Calculated properties

Crystal & Case & Theory & Remark & Result \\
\hline
short-circuited Ti(0001)/ZrO₂(001)/Ti(0001) capacitor with a polar Pca2_1 film & 8 cation planes thick, hcp Ti strained to fit the film, abrupt single-domain model, polarization counted from cubic fluorite & RPBE on r2SCAN+rVV10 geometries & the same calculation in r2SCAN+rVV10 missed its lab check; includes any change in the interface's bonding & ΔφBn on switching P from pointing toward the electrode to pointing away from it 0.06 eV \\
short-circuited TaN(111)/Pca2_1-HfO₂(001)/TaN(111) heterostructure with each electrode terminated by its Ta plane & 8 cation planes thick, rock-salt TaN strained to fit the film, abrupt single-domain model, polarization counted from cubic fluorite & LDA on r2SCAN+rVV10 geometries & the same calculation in r2SCAN+rVV10 missed its lab check; an electrode reconstructed; includes any change in the interface's bonding & ΔφBn on switching P from pointing toward the electrode to pointing away from it -0.60 eV \\
wurtzite-phase Al₀.₆₇Sc₀.₃₃N(0001) layer between two platinum (111) contacts held at the same potential & 8 cation planes thick, ordered alloy with zigzag chains of the rarer cation, fcc Pt strained to fit the film, abrupt single-domain model, with 2/3 N added for each outermost cation at its top interface, at the top electrode & PBEsol on r2SCAN+rVV10 geometries & the same calculation in r2SCAN+rVV10 missed its lab check; an electrode reconstructed; includes any change in the interface's bonding & ΔφBn on switching P from pointing toward the electrode to pointing away from it 0.10 eV \\
shorted PbTiO₃ FeCAP (P4mm phase, (001) orientation) with SrO-terminated SrRuO₃(001) on both sides & 17 cation planes thick, ending in TiO2, at -1% biaxial strain, cubic perovskite SrRuO3 strained to fit the film, abrupt single-domain model & PBEsol on r2SCAN+rVV10 geometries & the same calculation in r2SCAN+rVV10 missed its lab check; sensitive to spin; carriers spilled into the film in r2SCAN+rVV10, so barriers and fields reflect a pinned band edge, not the interface; includes any change in the interface's bonding & ΔφBn on switching P from pointing toward the electrode to pointing away from it 1.48 eV \\
a shorted capacitor of wurtzite Al0.86Sc0.14N (0001) between Pt(111) electrodes & 8 cation planes thick, ordered alloy with zigzag chains of the rarer cation, fcc Pt strained to fit the film, abrupt single-domain model & LDA on r2SCAN+rVV10 geometries & the same calculation in r2SCAN+rVV10 missed its lab check; includes any change in the interface's bonding & ΔφBn on switching P from pointing toward the electrode to pointing away from it -0.18 eV \\
short-circuited TiN(111)/Al₀.₆₇Sc₀.₃₃N(0001)/TiN(111) capacitor with a wurtzite film and Ti-terminated electrodes & 16 cation planes thick, ordered alloy with zigzag chains of the rarer cation, rock-salt TiN strained to fit the film, abrupt single-domain model & PBEsol on r2SCAN+rVV10 geometries & the same calculation in r2SCAN+rVV10 missed its lab check; the electrode is strained by up to 5.6%; includes any change in the interface's bonding & ΔφBn on switching P from pointing toward the electrode to pointing away from it -0.98 eV \\
short-circuited W(110)/Hf₀.₅Zr₀.₅O₂(001)/W(110) capacitor with a polar Pca2_1 film & 8 cation planes thick, ordered alloy, bcc W strained to fit the film, abrupt single-domain model, polarization counted from cubic fluorite, with 1/2 O removed for each outermost cation at its top interface, at the bottom electrode & PBEsol on r2SCAN+rVV10 geometries & the same calculation in r2SCAN+rVV10 missed its lab check; includes any change in the interface's bonding & ΔφBn on switching P from pointing toward the electrode to pointing away from it -0.34 eV \\
tetragonal (P4mm) PbTiO₃(001) sandwiched between short-circuited Pt(001) electrodes & 25 cation planes thick, ending in TiO2, fcc Pt strained to fit the film, abrupt single-domain model & RPBE on r2SCAN+rVV10 geometries & the same calculation in r2SCAN+rVV10 missed its lab check; includes any change in the interface's bonding & ΔφBn on switching P from pointing toward the electrode to pointing away from it 0.44 eV \\
short-circuited TaC(111)/GaN(0001)/TaC(111) capacitor with a wurtzite film and C-terminated electrodes & 8 cation planes thick, rock-salt TaC strained to fit the film, single domain & r2SCAN+rVV10 & this method missed its lab check; an interface reacted; includes any change in the interface's bonding & ΔφBn on switching P from pointing toward the electrode to pointing away from it -0.90 eV; electron barrier change ΔΦn upon switching, scaled to the thick-film limit (polarization away from the electrode minus toward it) -0.87 eV; effective screening length of the metal–ferroelectric interface -0.029 Å \\
tetragonal (P4mm) BaTiO₃(001) sandwiched between short-circuited Pt(001) electrodes & 21 cation planes thick, ending in TiO2, fcc Pt strained to fit the film, abrupt single-domain model & spin-polarized r2SCAN+rVV10 on geometries relaxed without spin & the same calculation in r2SCAN+rVV10 missed its lab check; carriers spilled into the film in r2SCAN+rVV10, so barriers and fields reflect a pinned band edge, not the interface; includes any change in the interface's bonding & ΔφBn on switching P from pointing toward the electrode to pointing away from it 0.59 eV \\
short-circuited MoN(0001)/Pca2_1-Hf₀.₅Zr₀.₅O₂(001)/MoN(0001) heterostructure with each electrode terminated by its N plane & 8 cation planes thick, ordered alloy, NiAs-type MoN strained to fit the film, abrupt single-domain model, polarization counted from cubic fluorite & PBEsol on r2SCAN+rVV10 geometries & the same calculation in r2SCAN+rVV10 missed its lab check; the electrode is strained by up to 8.1%; an electrode reconstructed; includes any change in the interface's bonding & ΔφBn on switching P from pointing toward the electrode to pointing away from it -0.35 eV \\
a shorted capacitor of tetragonal (P4mm) BaTiO3 (001) between Rh-ended RhAl(001) electrodes & 17 cation planes thick, ending in TiO2, CsCl-type RhAl strained to fit the film, abrupt single-domain model & RPBE on r2SCAN+rVV10 geometries & the same calculation in r2SCAN+rVV10 missed its lab check; the electrode is strained by up to 5.7%; carriers spilled into the film in r2SCAN+rVV10, so barriers and fields reflect a pinned band edge, not the interface; includes any change in the interface's bonding & ΔφBn on switching P from pointing toward the electrode to pointing away from it 0.46 eV \\